First-principles data

RPBE//rev-vdW-DF2 gives the reaction Al(C2H5)3* → Al(C2H5)2* + C2H5* on Al-terminated θ-CuAl2(001) precovered with 3.3 (Cp) per nm² (1.83 nm² cell) (remark: the surface itself rearranges; the layer rearranges into a higher form than its reference, and a lower one may exist; the search may have missed a lower arrangement of the layer; the barrier may be far too high, as the top wasn't joined to the reactant; getting through the layer probably has a higher barrier; no saddle, as the path falls straight to the products; the reactant is unbound in this method, so this means little) a ΔE<sub>max</sub> of the proposed path vs. adsorbed reactant of 2.50 eV. optB88-vdW//rev-vdW-DF2 predicts that the reaction Al(CH3CH(CH2)CH3)2I* → Al(CH3CH(CH2)CH3)2* + I* on Al-terminated Al3Ti(110) (remark: the same calculation in rev-vdW-DF2 missed its lab check; no saddle, as the path falls straight to the products; further bonds break past the saddle) has a ΔE<sub>max</sub> of the proposed path vs. adsorbed reactant of 0.01 eV. optB88-vdW//rev-vdW-DF2 predicts that the reaction Al(CH3)(Cp)* → Al(CH3)* + (Cp)* on Al-terminated D023-ZrAl3(110) (remark: the same calculation in rev-vdW-DF2 missed its lab check; no saddle, as the path falls straight to the products; the top lies below the separated reactants or products) has a ΔE<sub>max</sub> of the proposed path vs. adsorbed reactant of -0.06 eV. optB88-vdW//rev-vdW-DF2 gives the reaction Al(Me-amd)I2* → Al(Me-amd)I* + I* on Al-terminated NiAl(100) (Me-amd: N,N'-dimethylacetamidinate) (remark: the same calculation in rev-vdW-DF2 missed its lab check; a bond is so stretched that an adsorbate may be little more than its pieces; close to its periodic image, so may depend on the cell's size; no saddle was found on the path) a ΔE<sub>max</sub> of the proposed path vs. adsorbed reactant of 0.19 eV. optB88-vdW//rev-vdW-DF2 predicts that Ir(CH<sub>2</sub>CHCH<sub>2</sub>)<sub>3</sub>* dissociation into Ir(CH<sub>2</sub>CHCH<sub>2</sub>)<sub>2</sub>* and CH<sub>2</sub>CHCH<sub>2</sub>* on Ir(111) with 5.6 preadsorbed CO per nm² (surface cell area 1.61 nm²) (remark: the same calculation in rev-vdW-DF2 missed its lab check on clean surfaces' barriers; the barrier may be too high, as the path starts above the reactants' lowest state; no saddle was found on the path) has a ΔE<sub>max</sub> of the proposed path vs. adsorbed reactant of 0.65 eV. rev-vdW-DF2 predicts that the reaction Al(CH3)2Cl* → Al(CH3)Cl* + CH3* on Al-terminated RuAl(100) precovered with 1.9 tmm per nm² (1.07 nm² cell, tmm: trimethylenemethane) (remark: this method missed its lab check on clean surfaces' barriers; the barrier may be too high, as the path starts above the reactants' lowest state; no saddle, and the path may rise further) has a ΔE<sub>max</sub> of the proposed path vs. adsorbed reactant of 0.96 eV and a highest energy on the proposed pathway, relative to the vapour-phase reactant of -0.83 eV. r²SCAN+rVV10//rev-vdW-DF2 gives the reaction HfCp(NH)Cl3* → Hf(HCl)CpNCl2* on Hf/N-terminated HfN(100) (remark: the same calculation in rev-vdW-DF2 missed its lab check; probably too high; no saddle, and the path may rise further) a ΔE<sub>max</sub> of the proposed path vs. adsorbed reactant of 3.29 eV. rev-vdW-DF2 predicts that the reaction Ru(PhEt)(chd)* → Ru(PhEt)* + chd* on Ru(10-15) precovered with 5.9 NH per nm² (1.69 nm² cell, PhEt: ethylbenzene, chd: 1,3-cyclohexadiene) (remark: this method missed its lab check on clean surfaces' barriers; a bond is so stretched that an adsorbate may be little more than its pieces; the layer rearranges into a higher form than its reference, and a lower one may exist; an adsorbate's ring lies on the surface, and has nearly left its metal; it may split as it lands; the search may have missed a lower arrangement of the layer; no saddle, as the path falls straight to the products) has a ΔE<sub>max</sub> of the proposed path vs. adsorbed reactant of 0.02 eV.